Simulation summary

Task: estimate the harmonic transition-state theory on RPBE//rev-vdW-DF2 result for CH3C(C)CC(CH)CH2(ads) → CH2C(C)CC(CH)CH2(ads) + H(ads) on the Ru(10-15) surface.
Answer: log10 k_fwd (s⁻¹) at 200 °C 6.4, log10 k_fwd (s⁻¹) at 300 °C 7.5, log10 k_fwd (s⁻¹) at 400 °C 8.2 and log10 of the reverse rate constant in s⁻¹ at 300 °C, per site at unit coverages 6.4

Q: What does harmonic transition-state theory on optB88-vdW//rev-vdW-DF2 give for the reaction RhCl(CO)2* + H* → Rh(CO)2* + HCl* on Rh(111) precovered with 6.0 H per nm² (1.01 nm² cell) (remark: the same calculation in rev-vdW-DF2 missed its lab check on clean surfaces' barriers; only an estimate, as no saddle converged; may be too fast, as any rise to the separated fragments isn't counted)?
A: The base-10 logarithm of the per-site forward rate constant in s⁻¹ at 200 °C and unit coverages is -1.6, the base-10 logarithm of the per-site forward rate constant in s⁻¹ at 300 °C and unit coverages is 1.3 and the base-10 logarithm of the per-site forward rate constant in s⁻¹ at 400 °C and unit coverages is 3.4.

Q: What does harmonic transition-state theory on r²SCAN+rVV10//rev-vdW-DF2 give for the reaction SiH4* → SiH3* + H* on Mo(110) precovered with 7.1 F per nm² (1.12 nm² cell) (remark: the same calculation in rev-vdW-DF2 missed its lab check on clean surfaces' barriers; the layer rearranges into a higher form than its reference, and a lower one may exist; an adsorbed state may be short-lived; it may split as it lands)?
A: The log10 k_fwd (s⁻¹) at 200 °C is 12.8, the log10 k_fwd (s⁻¹) at 300 °C is 12.8 and the log10 k_fwd (s⁻¹) at 400 °C is 12.8.

Task: estimate the harmonic transition-state theory on r²SCAN+rVV10//rev-vdW-DF2 result for the reaction O2* → 2 O* on Ir(211) (remark: the same calculation in rev-vdW-DF2 missed its lab check on barriers; it probably has a faster way to split).
Answer: log10 k_fwd (s⁻¹) at 200 °C 12.7, log10 k_fwd (s⁻¹) at 300 °C 12.8, log10 k_fwd (s⁻¹) at 400 °C 12.8, log10 of the reverse rate constant in s⁻¹ at 300 °C, per site at unit coverages -12.5 and log10 of the reactive uptake coefficient per gas-surface collision at T = 300 °C 0.0

Task: estimate the harmonic transition-state theory on optB88-vdW//rev-vdW-DF2 result for the reaction CCC* → C2* + C* on Si-terminated NiSi2(111) (remark: the same calculation in rev-vdW-DF2 missed its lab check on barriers; the surface itself rearranges).
Answer: log10 k_fwd (s⁻¹) at 200 °C -4.6, log10 k_fwd (s⁻¹) at 300 °C -1.5, log10 k_fwd (s⁻¹) at 400 °C 0.6 and log10 of the reverse rate constant in s⁻¹ at 300 °C, per site at unit coverages 5.5

Task: estimate the harmonic transition-state theory on RPBE//rev-vdW-DF2 result for the reaction NH3* + O* → NH2* + OH* on Al-terminated Al3Ti(110) (remark: the barrier may be too low, as DFT didn't follow the whole path).
Answer: base-10 logarithm of the per-site forward rate constant in s⁻¹ at 200 °C and unit coverages 2.1, base-10 logarithm of the per-site forward rate constant in s⁻¹ at 300 °C and unit coverages 3.7, base-10 logarithm of the per-site forward rate constant in s⁻¹ at 400 °C and unit coverages 4.8 and log10 of the reverse rate constant in s⁻¹ at 300 °C, per site at unit coverages 6.9

Q: What does harmonic transition-state theory on optB88-vdW//rev-vdW-DF2 give for the reaction AlH3(N(CH3)3)* → AlH2(N(CH3)3)* + H* on Al-terminated γ-TiAl(110) (remark: the same calculation in rev-vdW-DF2 missed its lab check on barriers)?
A: The log10 k_fwd (s⁻¹) at 200 °C is 10.7, the log10 k_fwd (s⁻¹) at 300 °C is 11.1, the log10 k_fwd (s⁻¹) at 400 °C is 11.4, the log10 of the reverse rate constant in s⁻¹ at 300 °C, per site at unit coverages is 9.0 and the log10 of the reactive uptake coefficient per gas-surface collision at T = 300 °C is 0.0.